Simulation summary

Al2PtNi2Ca (Cmmm) was studied in HSE06, where its bulk elastic modulus equals 122 GPa. Within r2SCAN, Al2GaB2N5 (R3m) (remark: without LO-TO splitting) is found to have a highest Γ-point phonon frequency of 1199 1/cm.